compound	space group	method	volume per atom [Å³/atom]
TiNbMoSi6	P2	r2SCAN meta-GGA	14